Computed values

| Compound | Case | Theory | Remark | Result |
|---|---|---|---|---|
| first intermediate formed when OH⁻ cleaves the Si-N bond of Si(NH$_{2}$)$_{2}$F-NHSiH$_{3}$ (a silicon nitride model cluster) in water | 4 further explicit waters, etchant at 1 mol/L, associative path; at this point: adduct | B3LYP-D4/C-PCM | - | r(Si–N_leaving) 1.746 angstrom; Si–O bond distance (new bond) 1.800 angstrom; ∠(new ligand–central atom–leaving group) 90 deg |
| first TS of Si-N bond scission by the OH⁻ ion in aqueous solution (Si(OH)$_{3}$-N(SiH$_{3}$)$_{2}$ cluster model of silicon nitride) | 3 further explicit waters, etchant at 1 mol/L, associative path; at this point: Si-O forms and H transfer | B3LYP-D4/C-PCM | - | r(Si–N_leaving) 1.736 angstrom; magnitude of the imaginary vibrational frequency 176 1/cm; length of the forming Si–O bond 2.421 angstrom; ∠(incoming group···central atom–leaving group) 85 deg |
| third transition state in the aqueous cleavage of the Si-N bond of Si(NH2)2F-NHSiH3 (a cluster model of silicon nitride) by water | 6 further explicit waters, in pure water, associative path; at this point: 2 H transfers | B3LYP-D4/C-PCM | - | r(Si–N_leaving) 1.720 angstrom; magnitude of the imaginary vibrational frequency 488 1/cm |
| the third transition state in the aqueous cleavage of the Si-N bond of SiF3-NHSiH3 (a cluster model of silicon nitride) by NH2O⁻ | 3 further explicit waters, etchant at 1 mol/L, associative path; at this point: Si-O forms | B3LYP-D4/C-PCM | - | r(Si–N_leaving) 1.765 angstrom; magnitude of the imaginary vibrational frequency 80 1/cm; length of the forming Si–O bond 2.355 angstrom; ∠(incoming group···central atom–leaving group) 85 deg |
| the first transition state in the aqueous cleavage of the Si-N bond of Si(OH)3-N(SiH3)2 (a cluster model of silicon nitride) by water (helped by H3PO4) | 3 further explicit waters, etchant at 1 mol/L, associative path; at this point: Si-O forms | B3LYP-D4/C-PCM | - | r(Si–N_leaving) 1.862 angstrom; magnitude of the imaginary vibrational frequency 40 1/cm; length of the forming Si–O bond 2.773 angstrom; ∠(incoming group···central atom–leaving group) 170 deg |
| the third transition state in the aqueous cleavage of the Si-N bond of Si(OH)3-NHSiH3 (a cluster model of silicon nitride) by NH2OH (by its O) | 3 further explicit waters, etchant at 1 mol/L, associative path; at this point: Si-N breaks | B3LYP-D4/C-PCM | - | r(Si–N_leaving) 2.480 angstrom; magnitude of the imaginary vibrational frequency 154 1/cm |
| first transition state in the aqueous cleavage of the Si-N bond of Si(SiH3)2(NH2)-NHSiH3 (a cluster model of silicon-rich nitride) by acid hydrolysis with H3O⁺ | 3 further explicit waters, etchant at 1 mol/L, associative path; at this point: Si-O forms and H transfer | B3LYP-D4/C-PCM | - | r(Si–N_leaving) 1.740 angstrom; magnitude of the imaginary vibrational frequency 547 1/cm; length of the forming Si–O bond 1.903 angstrom; ∠(incoming group···central atom–leaving group) 93 deg |
| gaseous Si(NHtBu)(OMe)3 | - | PBE0-D3(BJ) | - | Si-N bond length (central atom to ligand) 1.695 angstrom; Si-O bond length (central atom to ligand) 1.630 angstrom; IAO charge on the central Si 1.74 e; Bader charge of the central Si atom 3.25 e |
| third intermediate in the aqueous cleavage of the Si-N bond of SiF3-NHSiH3 (a cluster model of silicon nitride) by HF with HCl | 3 further explicit waters, etchant at 1 mol/L, its parts already together, associative path; at this point: adduct | B3LYP-D4/C-PCM | - | r(Si–N_leaving) 1.943 angstrom; Si–O bond distance (new bond) 1.906 angstrom; ∠(new ligand–central atom–leaving group) 88 deg |
| third transition state in the aqueous cleavage of the Si-N bond of Si(NH2)3-NHSi(OH)3 (a cluster model of silicon nitride) by HF with H3O⁺ | 3 further explicit waters, etchant at 1 mol/L, its parts already together, associative path; at this point: H transfer | B3LYP-D4/C-PCM | - | r(Si–N_leaving) 1.785 angstrom; magnitude of the imaginary vibrational frequency 718 1/cm |
| fifth intermediate in the aqueous cleavage of the Si-N bond of SiF3-NHSiH3 (a cluster model of silicon nitride) by NH2O⁻ | 3 further explicit waters, etchant at 1 mol/L, associative path; at this point: adduct | B3LYP-D4/C-PCM | - | r(Si–N_leaving) 2.003 angstrom |
| the second transition state in the aqueous cleavage of the Si-N bond of Si(NH2)2-NH in the ring Si(NH2)2NH(SiH2NH)2 (a cluster model of silicon nitride) by HF2⁻ | 3 further explicit waters, etchant at 1 mol/L, associative path; at this point: H transfer | B3LYP-D4/C-PCM | - | r(Si–N_leaving) 1.923 angstrom; magnitude of the imaginary vibrational frequency 809 1/cm |
| fourth transition state in the aqueous cleavage of the Si-N bond of Si(NH2)F2-NHSiH3 (a cluster model of silicon nitride) by H3PO4 | 3 further explicit waters, etchant at 1 mol/L, associative path; at this point: 2 H transfers | B3LYP-D4/C-PCM | - | r(Si–N_leaving) 1.940 angstrom; magnitude of the imaginary vibrational frequency 524 1/cm |
| the first transition state in the aqueous cleavage of the Si-N bond of Si(NH2)F2-N(SiH3)2 (a cluster model of silicon nitride) by OH⁻ | 3 further explicit waters, etchant at 1 mol/L, associative path; at this point: Si-O forms and H transfer | B3LYP-D4/C-PCM | - | r(Si–N_leaving) 1.714 angstrom; magnitude of the imaginary vibrational frequency 88 1/cm; length of the forming Si–O bond 2.540 angstrom; ∠(incoming group···central atom–leaving group) 86 deg |
| the third intermediate in the aqueous cleavage of the Si-N bond of Si(OSiH3)2(NH2)-NHSiH3 (a cluster model of silicon oxynitride) by HF with H3O⁺ | 3 further explicit waters, etchant at 1 mol/L, its parts already together, associative path; at this point: adduct | B3LYP-D4/C-PCM | - | r(Si–N_leaving) 1.938 angstrom; Si–F bond distance (new bond) 1.692 angstrom; ∠(new ligand–central atom–leaving group) 89 deg |
| second transition state in the aqueous cleavage of the Si-N bond of Si(NHSiH3)2(NH2)-NH2 (a cluster model of silicon nitride) by water | 3 further explicit waters, in pure water, associative path; at this point: Si-N breaks | B3LYP-D4/C-PCM | - | r(Si–N_leaving) 2.619 angstrom; magnitude of the imaginary vibrational frequency 105 1/cm |
| second intermediate formed during Si–N scission of the Si3N4 model cluster Si(NH$_{2}$)$_{2}$(OH)-NHSiH$_{3}$ by H$_{2}$F$_{3}$⁻ in water | 3 further explicit waters, etchant at 1 mol/L, associative path; at this point: adduct | B3LYP-D4/C-PCM | - | r(Si–N_leaving) 1.715 angstrom; Si–F bond distance (new bond) 1.713 angstrom; ∠(new ligand–central atom–leaving group) 91 deg |
| gaseous Si(NH2)2(NMe2)2 | - | PBE0-D3(BJ) | - | Si-N bond length (central atom to ligand) 1.721 angstrom; IAO charge on the central Si 1.51 e; Bader charge of the central Si atom 3.15 e |
| gas-phase reaction Hf(CH3O)(MeCp)2(CH3) + cyclo[NHSiH2NHSiH2] → Hf(NHSiH2NHSiH2CH3)(CH3O)(MeCp)2 | second reactant: a molecular model of a silazane ring of two Si; surface modeled: silicon nitride | ωB97X-D3(BJ) | a structure keeps a stray imaginary mode | second reactant's reacting Si–N bond length 1.73 angstrom; Mayer's bond order for the reacting silicon-nitrogen bond in the second-listed reactant 1.05; Hirshfeld atomic charge of Si at the reaction center in reactant 2 0.42 e |
| fourth transition state in the aqueous cleavage of the Si-N bond of Si(NHSiH3)(NH2)2-NH2 (a cluster model of silicon nitride) by H3PO4 | 3 further explicit waters, etchant at 1 mol/L, associative path; at this point: Si-O forms | B3LYP-D4/C-PCM | - | r(Si–N_leaving) 1.926 angstrom; magnitude of the imaginary vibrational frequency 80 1/cm; length of the forming Si–O bond 2.847 angstrom; ∠(incoming group···central atom–leaving group) 80 deg |
| second transition state in the aqueous cleavage of the Si-N bond of Si(NH2)2(OH)-NHSiH3 (a cluster model of silicon nitride) by OH⁻ with N(CH3)4⁺ | 3 further explicit waters, etchant at 1 mol/L, its parts already together, associative path; at this point: H transfer | B3LYP-D4/C-PCM | - | r(Si–N_leaving) 1.970 angstrom; magnitude of the imaginary vibrational frequency 957 1/cm |
| the fourth intermediate in the aqueous cleavage of the Si-N bond of Si(NH2)3-NHSiH3 (a cluster model of silicon nitride) by OH⁻ with N(CH3)4⁺ | 3 further explicit waters, etchant at 1 mol/L, its parts already together, associative path; at this point: adduct | B3LYP-D4/C-PCM | - | r(Si–N_leaving) 2.017 angstrom; Si–O bond distance (new bond) 1.612 angstrom; ∠(new ligand–central atom–leaving group) 95 deg |
| transition state in the aqueous cleavage of the Si-N bond of Si(NHSiH3)2(OH)-NHSiH3 (a cluster model of silicon nitride) by water | 3 further explicit waters, in pure water, direct path with no adduct; at this point: Si-O forms, Si-N breaks and 3 H transfers | B3LYP-D4/C-PCM | - | r(Si–N_leaving) 2.428 angstrom; magnitude of the imaginary vibrational frequency 162 1/cm; length of the forming Si–O bond 1.905 angstrom; ∠(incoming group···central atom–leaving group) 173 deg |
| second intermediate in the aqueous cleavage of the Si-N bond of Si(NH2)3-NHSiH3 (a cluster model of silicon nitride) by HF with acetic acid | 3 further explicit waters, etchant at 1 mol/L, its parts already together, associative path; at this point: adduct | B3LYP-D4/C-PCM | - | r(Si–N_leaving) 1.865 angstrom; Si–F bond distance (new bond) 1.698 angstrom; ∠(new ligand–central atom–leaving group) 89 deg |
| second intermediate in the aqueous cleavage of the Si-N bond of Si(NH2)3-NHSi(CH3)3 (a cluster model of SiCN) by HF with H3O⁺ | 3 further explicit waters, etchant at 1 mol/L, its parts already together, associative path; at this point: adduct | B3LYP-D4/C-PCM | - | r(Si–N_leaving) 1.760 angstrom |
| first transition state in the aqueous cleavage of the Si-N bond of Si(OH)2-NH in the ring Si(OH)2NH(SiH2NH)3 (a cluster model of silicon nitride) by water (helped by H3PO4) | 3 further explicit waters, etchant at 1 mol/L, associative path; at this point: Si-O forms | B3LYP-D4/C-PCM | - | r(Si–N_leaving) 1.889 angstrom; magnitude of the imaginary vibrational frequency 117 1/cm; length of the forming Si–O bond 2.384 angstrom; ∠(incoming group···central atom–leaving group) 172 deg |
| the first transition state in the aqueous cleavage of the Si-N bond of Si(NH2)2F-NHSiH3 (a cluster model of silicon nitride) by water | 4 further explicit waters, in pure water, associative path; at this point: Si-O forms | B3LYP-D4/C-PCM | - | r(Si–N_leaving) 1.712 angstrom; magnitude of the imaginary vibrational frequency 52 1/cm; length of the forming Si–O bond 2.500 angstrom; ∠(incoming group···central atom–leaving group) 80 deg |
| second transition state in the aqueous cleavage of the Si-N bond of SiF2-NH in the ring SiF2NH(SiH2NH)2 (a cluster model of silicon nitride) by HF2⁻ | 3 further explicit waters, etchant at 1 mol/L, associative path; at this point: Si-O forms and H transfer | B3LYP-D4/C-PCM | - | r(Si–N_leaving) 1.803 angstrom; magnitude of the imaginary vibrational frequency 87 1/cm; length of the forming Si–O bond 2.654 angstrom; ∠(incoming group···central atom–leaving group) 172 deg |
| gas-phase reaction SiCl(CH3)3 + SiH3NHSiH3 → Si(CH3)3(N(SiH3)2) + HCl | second reactant: a molecular model of an imide bridge; surface modeled: silicon nitride | ωB97X-D3(BJ) | - | d(Si–N) of the new bond in the first product 1.75 angstrom; Si–N Mayer bond order in the first product (new bond) 0.99; q$_{Hirshfeld}$(Si) at the reaction site in the first product 0.43 e; length of the new hydrogen–chlorine bond in the second reaction product 1.28 angstrom; Mayer bond order of the new H-Cl bond in the second product 0.99 |
| first transition state in the aqueous cleavage of the Si-N bond of Si(NHSiH3)2F-NHSiH3 (a cluster model of silicon nitride) by water (helped by F⁻) | 3 further explicit waters, etchant at 1 mol/L, associative path; at this point: Si-O forms and H transfer | B3LYP-D4/C-PCM | - | r(Si–N_leaving) 1.713 angstrom; magnitude of the imaginary vibrational frequency 52 1/cm; length of the forming Si–O bond 2.617 angstrom; ∠(incoming group···central atom–leaving group) 82 deg |
| second intermediate in the aqueous cleavage of the Si-N bond of SiF3-NHSiH3 (a cluster model of silicon nitride) by F⁻ | 1 further explicit water, etchant at 1 mol/L, associative path; at this point: adduct | B3LYP-D4/C-PCM | - | r(Si–N_leaving) 2.013 angstrom; Si–O bond distance (new bond) 1.734 angstrom; ∠(new ligand–central atom–leaving group) 89 deg |
| third transition state in the aqueous cleavage of the Si-N bond of Si(NH2)3-NHSiH3 (a cluster model of silicon nitride) by OH⁻ with N(CH3)4⁺ | 3 further explicit waters, etchant at 1 mol/L, its parts already together, associative path; at this point: H transfer | B3LYP-D4/C-PCM | - | r(Si–N_leaving) 1.927 angstrom; magnitude of the imaginary vibrational frequency 632 1/cm |